Computed values

* amorphous InGaZnO4 (cooled at 270 K/ps), In atom (bonded to 6 O; 3.58 Å from the defect) at an O vacancy holding one H (charge -1; as H on metal; the missing O was bonded to 1 In, 1 Ga and 1 Zn; nearest metals Zn at 1.6 Å, In at 2.0 Å, Ga at 2.5 Å, Zn at 3.1 Å and Zn at 3.5 Å): r²SCAN (remark: not checked against measurements; a learned potential made the glass; it may ionize in a larger cell; metals trap two of the electrons, and in HSE06 such forms are almost never as stable as charge +1; includes a lasting rearrangement of the glass; without the cell's charged background, about 0.2 eV higher per unit of positive charge; with the core hole its sign may differ) initial-state In 1s binding-energy shift (relative to its element's mean in the defect-free film) 0.35 eV, initial-state In 1s binding-energy shift (relative to the same atom without the defect) 0.32 eV
* gas-phase dissociative ionization e⁻ + ZnPh → Zn⁺ + Ph + 2 e⁻: r²SCAN-D4//ωB97X-D3(BJ) (remark: not checked against measurements) thermochemical threshold energy at 0 K 10.49 eV
* gas-phase reaction [ZnH(SH)]2 → 2 ZnH(SH): a collision-limit estimate on ωB97M-V//PBE0-D3(BJ) (remark: not checked against measurements) log10 of an upper bound on the high-pressure rate constant in s⁻¹ (200 °C) 8.7, log10 of an upper bound on the high-pressure rate constant in s⁻¹ (300 °C) 10.3, log10 of an upper bound on the high-pressure rate constant in s⁻¹ (400 °C) 11.4
* hafnon (hafnium(IV) silicate), Sb_Hf defect, charge +1, atom: Hf with 8 O at 2.10 to 2.31 Å, 3.6 Å from the defect: PBEsol ΔSCF on r²SCAN geometries (remark: such values missed their lab check, which had only other elements; the frozen core may make Hf's shifts 10 to 20% too large) core-level Hf 4f binding-energy shift (relative to the perfect crystal) 0.26 eV
* 180-degree domain wall lying in (010) in ferroelectric Pca21 HfO2, under -2% biaxial strain in the plane perpendicular to the polar axis, tetragonal pattern retained, polar layers displaced by ½ unit cell: r²SCAN+rVV10 (remark: not checked against measurements) wall energy 455.7 mJ/m², barrier for the whole wall to move one step (with oxygen staying in its cation tetrahedron) 130.6 mJ/m², field that removes the barrier for the whole wall to move at 0 K (with oxygen staying in its cation tetrahedron) 5.9 MV/cm, change in polarization across the wall (with oxygen staying in its cation tetrahedron) 120.4 μC/cm², expansion across the wall 9 pm
* c-elemental silicon, Ge_Si-Zn_Si pair, charge +1, spin 3/2, about C3v symmetry, nucleus: Si with 4 Si at 2.36 Å, 5.92 Å from the atom with the most spin, mean of 3 alike: DD-PBE0 on HSE06 geometries (remark: the ground state is unsure; probably depends on the cell's size; sensitive to the k-mesh; the isotropic part lacks core polarization) isotropic ²⁹Si hyperfine coupling a -2.47 MHz, axial ²⁹Si hyperfine coupling b (A∥ = a + 2b) -1.50 MHz
* F⁻-induced Si–Si bond scission in the silicon model cluster SiH(SiH3)2–SiH3 in water, reactants plus 3 explicit H2O, etchant conc. 1 M, direct non-adduct route: ωB97M-V/C-PCM//B3LYP-D4 (remark: this method missed its lab check; the change with temperature is unreliable) log10 of the Eyring rate per bond in s⁻¹ (80 °C, 1 mol/L of etchant) -5.4
* Mn on Mo's site beside a vacancy of Te in free-standing monolayer 2H-MoTe2: dielectric-dependent range-separated hybrid r²SCAN highest stable charge 1 e, lowest stable charge -1 e
* the reactant complex of the gas-phase ligand exchange Rh(CH2CHCH2)3 + Al(C2H5)3 → Rh(CH2CHCH2)2(C2H5) + Al(CH2CHCH2)(C2H5)2, singlet: ωB97X-D3(BJ) Rh-C distance (bond that the reaction breaks) 2.14 Å, Rh-C Mayer bond order (bond that the reaction breaks) 1.80, Al-C distance (bond that the reaction breaks) 2.00 Å, Al-C Mayer bond order (bond that the reaction breaks) 1.10, Rh-C distance (bond that the reaction forms) 3.98 Å, Rh-C Mayer bond order (bond that the reaction forms) 0.00
* diamond (carbon), Al_C-H_i pair, charge 0, Cs symmetry, local vibrational mode: the 2nd highest of 2: RPBE at r²SCAN's lattice harmonic wavenumber 2128 cm-1
* HfF4 (100), reaction Hf* + F* + Ga(NMe2)3(g) → Hf(NMe2)* + GaF(NMe2)2(g) at a top Hf atom (originally bonded to 6 F), in-plane supercell area: 1.52 nm2: r²SCAN+rVV10 (remark: not checked against measurements) reaction energy of the ligand's uptake -0.05 eV
* layered hexagonal Ga0.75Sc0.25N doped with 12.5 cat% La, held flat, stress-free, Ga30Sc12La6N48 SQS supercell, one configuration: r²SCAN+rVV10 effective coordination number of Ga 3.6, mean bond length of Ga 1.984 Å, effective coordination number of La 4.6, mean bond length of La 2.364 Å, effective coordination number of Sc 4.5, mean bond length of Sc 2.135 Å
* additional rhodium atom in the amorphous Ti42Si8N50 matrix, starting positions at the largest voids, after relaxation, mean over sites: r²SCAN (remark: this method missed its lab check; a learned potential made the glass; single hops understate the barrier to diffusion) barrier of the easiest single hop 0.94 eV, solution energy at the easiest hop's saddle (against bulk Rh) 1.15 eV
* amorphous In-Ga-Zn oxide (In:Ga:Zn = 2:1:1), In atom (bonded to 6 O; 2.77 Å from the defect) at an O vacancy holding two H (charge +2; as one H on metal and a hydroxyl; the missing O was bonded to 1 In, 1 Ga and 1 Zn; nearest metals Ga at 1.8 Å, Zn at 2.1 Å, In at 2.1 Å, Ga at 3.0 Å and Zn at 3.6 Å): HSE06 on r²SCAN geometries (remark: such values missed their lab check, which had only other elements; a learned potential made the glass; includes a lasting rearrangement of the glass; the sign means little, as η is near 1) quadrupole coupling C_Q of ¹¹⁵In -157 MHz
* cyclo[CH2CHCHCHCHCH]* decomposition to C6H6* and adsorbed atomic hydrogen on the (111) surface of iridium: harmonic transition-state theory on r²SCAN+rVV10//rev-vdW-DF2 (remark: the same calculation in rev-vdW-DF2 missed its lab check on barriers) log10 of the forward rate constant in s⁻¹ (200 °C) 9.6, log10 of the forward rate constant in s⁻¹ (300 °C) 10.2, log10 of the forward rate constant in s⁻¹ (400 °C) 10.6, log10 of the backward rate constant in s⁻¹ (300 °C, per site at unit coverages) 4.6
* free pair of neutral nitrogen and lutetium atoms, lowest electronic state found, relative to the separated-atom limit: scalar-relativistic PBE0 (remark: not checked against measurements) interaction energy (1.1 Å apart) 22.32 eV, interaction energy (1.2 Å apart) 11.69 eV, interaction energy (1.3 Å apart) 5.277 eV, interaction energy (1.4 Å apart) 1.331 eV, interaction energy (1.5 Å apart) -1.111 eV, interaction energy (1.6 Å apart) -2.580 eV
* HF adsorbate on the clean (110) surface of copper, associative (non-dissociative) adsorption at 0.93 nm⁻²: vdW-DF2 (remark: the same calculation in r2SCAN+rVV10 missed its lab check) adsorption energy (negative if bound) -0.19 eV
* gaseous GeMe2F, name: fluorodimethylgermanium: binary-encounter-Bethe (BEB) theory on Hartree-Fock orbitals with an ωB97M-V threshold (remark: not checked against measurements) peak total electron-impact ionization cross section 9.69 Å², electron energy at the peak of the ionization cross section 78 eV
* Si32C16O48H32 model of organosilicate glass (SiCOH) in which one bridge in four is CH2, reaction Si-O + HBr → Si-Br + H-O of one molecule with one Si-O bond, representative scissile bond of 1.62 Å, attacked Si center 4-fold coordinated by O, departing O 2-fold by Si with a bond angle of 144°: transition-state theory on r²SCAN+rVV10 (remark: not checked against measurements; the glass is a bond-switching model; may be several orders of magnitude too high; the attacked bond doesn't fully break; no tunnelling or back reaction) log10 of the rate constant in s⁻¹ (once the molecule is beside the bond, 25 °C) -9.7, log10 of the rate per bond in s⁻¹ (in equilibrium with the gas at 1 bar, 25 °C) -21.7
* SiH3(NMe2) adsorbed on Si0.5Ge0.5(100)-(2×1), with one H on each dimer atom, associative (non-dissociative) adsorption at 0.82 nm⁻²: r²SCAN+rVV10 (remark: not checked against measurements; one random arrangement of the alloy) adsorption energy (negative if bound) -0.36 eV
* Al(CH3)2Cl/Ag(111) (clean surface), associative (non-dissociative) adsorption at 0.87 nm⁻²: r²SCAN+rVV10 deformation energy of the surface 0.01 eV, deformation energy of the adsorbate 0.49 eV, interaction energy of the deformed adsorbate and surface -1.54 eV, nonlocal dispersion term of the adsorption energy -0.46 eV
* rutile TiO2 [P42/mnm], vacancy of Ti, charge -3, spin 1/2, about C1 symmetry, nucleus: O with 3 Ti at 1.93 to 2.01 Å, 2.66 Å from the atom with the most spin: r²SCAN on HSE06 geometries (remark: this charge is never the stable one; the sign means little, as η is near 1) quadrupole coupling eQVzz/h of ¹⁷O 1.23 MHz
* wurtzite gallium mononitride [P63mc, No. 186], Fe_Ga defect, orientation-averaged, defect charge +1, spin moment 4 μB, neglecting scattering by free electrons and holes: r²SCAN + T-matrix and Boltzmann transport (remark: this method missed its lab check on dopants that give free carriers; the defect's scattering is probably a little low; leaves out scattering by the defect's spin or reorientation; sensitive to a small gap between the defect's levels) threshold defect concentration (lowering the lattice thermal conductivity at 300 K by 10%) 1.1e+19 cm⁻³, threshold defect concentration (lowering the lattice thermal conductivity at 300 K by 50%) 1.3e+20 cm⁻³
* α-cristobalite SiO2 (101) with silanol number αOH = 4.9 nm⁻² (single silanols), Ta atom (in C6H19N3OTa; bonded to 3 N and O, and to O of the surface) of the adsorbed product of the step O-Ta(NMe2)4* + H2O → O-Ta(NMe2)3(OH)* + HNMe2 (earlier: Ta(NMe2)5 binds at O-H and loses NMe2 as HNMe2), adsorbed at an areal density of 0.61/nm²: r²SCAN on r²SCAN+rVV10 geometries (remark: the product may have lower forms) Bader charge of Ta (ground state) 2.64 e, Bader charge of Ta (with the core hole, counting its charge) 2.40 e, adsorbate's gain of Bader electrons with the core hole (which overstates the charge transfer) 0.20
* amorphous GaZnO_x (Ga/Zn = 2/1), Zn atom (bonded to 4 O; 3.07 Å from the defect) at an O vacancy holding one H (charge +1; as H on metal; the missing O was bonded to 2 Ga and 1 Zn; nearest metals Ga at 1.8 Å, Zn at 2.0 Å, Ga at 2.5 Å, Zn at 3.1 Å and Ga at 3.3 Å): r²SCAN (remark: such values missed their lab check; a learned potential made the glass; the sign means little, as η is near 1) quadrupole coupling C_Q of ⁶⁷Zn -34.5 MHz, field-gradient asymmetry η 0.90
* clean tungsten (110) surface, bis(cyclopentadienyl)dimethylhafnium adsorbed on a full inhibitor layer of trimethoxy(propyl)silane (bound by Si(nPr)(OMe)3 → SiC5H13O2* + CH2O* + ½ H2; 2.0 per nm²), less one molecule per cell,, 1.48 nm² periodic slab model: rev-vdW-DF2//r²SCAN+rVV10 (remark: not checked against measurements; the reference layer relaxed to a lower form) molecular adsorption energy (negative if bound) -1.54 eV
* amorphous In-Ga-Zn oxide (In:Ga:Zn = 5:1:6), O atom (neighbours Zn at 1.93 Å (which has 4 O), Zn at 1.96 Å (4 O), In at 2.09 Å (6 O)), defect-free, quenched sample 3, 1 eV broadening, energy scale calibrated to ZnO's measured peak: LAK with a full core hole on r²SCAN geometries (remark: such values missed their lab check; a learned potential made the glass) onset of the O K-edge absorption (where the cross-section reaches 0.25 Mb) 531.35 eV, centroid of the O K-edge absorption (over 528 to 548 eV) 538.48 eV, peak energy of the O K-edge absorption (1st of 4 peaks) 533.5 eV, peak energy of the O K-edge absorption (2nd of 4 peaks) 537.2 eV, peak energy of the O K-edge absorption (3rd of 4 peaks) 540.8 eV, peak energy of the O K-edge absorption (4th of 4 peaks) 546.5 eV
* amorphous InGaO_x (In/Ga = 2/1), Ga atom (bonded to 4 O; 3.02 Å from the defect) at interstitial H (charge +1; as a hydroxyl; nearest metals Ga at 2.4 Å, In at 2.7 Å, Ga at 2.8 Å, Ga at 3.0 Å and In at 3.2 Å): r²SCAN (remark: such values missed their lab check; a learned potential made the glass) quadrupole coupling C_Q of ⁷¹Ga 10.3 MHz, field-gradient asymmetry η 0.82
* second transition state of F⁻ attack on the SnO2 model cluster Sn(OH)2F-OSn(OH)3 in aqueous solution (Sn–O cleavage pathway), 3 further explicit waters, etchant at 1 mol/L, a path on which the metal first binds the new group; at this point: Sn-O breaks: ωB97M-V/SMD//B3LYP-D4 Sn-O Wiberg bond order (bond to the leaving group) 0.05, intrinsic atomic orbital charge on the central Sn 2.03 e, intrinsic atomic orbital charge on the leaving O -0.90 e
* amorphous Si3N4 film surface with NH2 and NH site densities of 4.3 and 4.3 nm⁻², respectively, reaction Ru(dmbd)(CO)3 → RuC9H10O3(NH2)* (in which the surface's Si-N bond parts, with what it took from the surface in brackets; Ru(dmbd)(CO)3 = tricarbonyl(2,3-dimethylbutadiene)ruthenium) at a full inhibitor layer of acetic acid (bound by AcOH + NH2* → C2H3O2* + NH3; 4.3 per nm²), less one molecule per cell,, 1.16 nm² surface unit cell, gas-phase pressure of 10 Pa: transition-state theory on rev-vdW-DF2//r²SCAN+rVV10 (remark: not checked against measurements; an unconfirmed saddle; its edge-sharing tetrahedra may be unusually reactive; one patch of a glass that a learned potential made; the slab has a lower form; with estimated vibrations) Arrhenius activation energy of the reaction from the adsorbed state (250 °C) 1.69 eV, log10 of the rate constant of the reaction from the adsorbed state in s⁻¹ (250 °C) -4.9, log10 of the reverse rate constant in s⁻¹ (250 °C) -0.9, log10 of the reaction probability per collision (250 °C) -17.9
* free-standing rock-salt (Fm-3m) MgO(210) slab with 16 cation layers, (2×1) surface cell of 39 Å², 2 HF adsorbed per side: r²SCAN+rVV10 (remark: not checked against measurements; sensitive to the arrangement of H; the k-mesh can miss a band edge) ionisation energy (mean of both faces) 6.41 eV, electron affinity (mean of both faces) 1.45 eV, theoretical band gap (counting any surface states) 4.96 eV
* reaction Mo(CH2CHCH2)Cp(CO)2* + O* → Mo(CH2CHCH2)Cp(CO)* + CO2* on Mo(110): harmonic transition-state theory on rev-vdW-DF2 (remark: this method missed its lab check on barriers) log10 of the forward rate constant in s⁻¹ (200 °C, per site at unit coverages) -6.7, log10 of the forward rate constant in s⁻¹ (300 °C, per site at unit coverages) -3.2, log10 of the forward rate constant in s⁻¹ (400 °C, per site at unit coverages) -0.7, log10 of the backward rate constant in s⁻¹ (300 °C, per site at unit coverages) 9.5